Computed values

1. Si6CSn2Ge3 in C2, monoclinic, ε_biax = +1.6% in the (001) plane, all other strains zero: HSE06 hybrid DFT calculated VBM–CBM gap 0.5 eV
2. YLuVAsO8 in I-4m2, tetragonal: r2SCAN meta-GGA atomic volume 13 A^3/atom
3. MgPb2SSe2 in P-3m1, trigonal: DFT (PBEsol) enthalpy of formation -0.8 eV atom⁻¹
4. CaGa2SiP3N in Cm: DFT (PBEsol) (remark: doubtful) static k value 17
5. copper silicide (Cu4Si) in I4/m, tetragonal, uniaxial strain ∥ [001]: +2.25%: r2SCAN meta-GGA mean transverse normal strain -0.760 %
6. NbO2At in Cmcm: rVV10 enthalpy of formation -2.1 eV atom⁻¹
7. potassium lithium vanadium oxide (KLi2VO4) in I-42m, tetragonal: r2SCAN meta-GGA static k value 8
8. manganese gallium carbide (Mn3GaC) in Pm-3m, cubic: r2SCAN meta-GGA lattice constant a 3.973 Å, density 6.531 g/cm3, average nearest-neighbour interatomic distance 2.151 Å, mean bond length at the Ga site for 12-fold coordination 2.809 Å; vs experimental value: a = 3.898 Å (cubic perovskite, X-ray diffraction)
9. hafnium tin platinum sulfide (HfSn2PtS8) in C2/m, monoclinic, under biaxial strain of -3% in the (100) plane: HSE06 hybrid DFT atomic volume 22 A^3/atom
10. Rb2TeBr4I2 in C2/m: DFT-LDA calculated VBM–CBM gap 1.6 eV
11. AsP3O4F4 in P1, triclinic: r2SCAN+D3(BJ) calculated minimum direct energy gap 4.380 eV
12. lanthanum palladium copper germanide (La2PdCuGe2) in P-6m2, hexagonal: SOGGA enthalpy of formation -0.8 eV atom⁻¹
13. BaB2PbO6 in R-3, rhombohedral: HSE06 hybrid DFT calculated VBM–CBM gap 3.7 eV
14. RbAu2AsSe4 in I222, orthorhombic, P = 1.5 GPa: DD-RSH-CAM calculated minimum direct energy gap 1.540 eV
15. LaPd4Zn intermetallic in Cmmm, orthorhombic, under biaxial strain of -1.5% in the (100) plane: r2SCAN meta-GGA lowest Γ-point phonon frequency excluding acoustic modes (imaginary reported as negative) 57.75 cm-1
16. SrCaPt3Zn intermetallic in R3m, rhombohedral: r2SCAN+SOC atomic volume 19 A^3/atom